Computed values

| Formula | Symmetry | Case | Method | Valence band maximum below the vacuum level [eV] | observed |
|---|---|---|---|---|---|
| cubic potassium antimonide | - | (110) surface plane, d_slab = 5.9 Å | GGA-PBE | 2.23 | K3Sb (phase not stated): ionisation energy = 2.6 eV (film, effective photoemission threshold of photocathode) |
| ordered Ga₀.₅Sc₀.₅N | R3m, no. 160 | (112̄0) surface plane, d_slab = 9.9 Å | GGA-PBEsol | 4.26 | - |
| GaAl4P5 | I-4 | (100) surface, 4.3 Å film | GGA-PBE | 5.77 | - |
| alpha-quartz germania | - | (0001) surface plane, d_slab = 9.5 Å | r²SCAN | 8.58 | - |
| In2BAs3 | Imm2 | (100) surface, 7.8 Å film | PW91 | 4.77 | - |
| ordered In₀.₇₅Ga₀.₂₅N | R3m, no. 160 | (112̄0) surface plane, d_slab = 5.2 Å | GGA-PBEsol | 5.13 | - |
| cadmium telluride | - | (10-10) film, thickness ≈ 12 Å, S substituted for the outermost Te | HSE06@PBE | 5.95 | - |
| Zn₂ScTe₃H | P6̄m2, no. 187 | (112̄0) surface plane, d_slab = 9.7 Å | r²SCAN | 4.99 | - |
| Zn₃SnMg₂S₃Se₃ | P31m, no. 157 | (101̄0) surface plane, d_slab = 12.1 Å | GGA-PBE | 5.02 | - |
| monoclinic gallium(III) sulfide | - | (010) surface plane, d_slab = 13.1 Å | GGA-PBEsol | 6.15 | - |
| diamond cubic silicon | - | (111) surface plane, 9.4 Å film with H-terminated surfaces | GGA-PBEsol | 4.79 | - |
| caesium oxide | R3̄m, no. 166 | (112̄0) surface plane, d_slab = 8.5 Å | HSE06@PBE | 3.14 | - |
| TiSiC2 | P63mc | (10-10) surface, 5.6 Å film | GGA-PBE | 5.26 | - |
| ordered Ga₀.₅Al₀.₅P₀.₅Sb₀.₅ | R3m, no. 160 | (112̄0) surface plane, d_slab = 6.3 Å | r²SCAN | 5.28 | - |
| AlGa₂Sb₃ | Imm2, no. 44 | (010) surface plane, d_slab = 19.5 Å | HSE06@PBE | 4.86 | - |
| SnGe₂N₄ | P2₁/m, no. 11 | (010) surface plane, d_slab = 6.4 Å | PBE+D3 | 6.08 | - |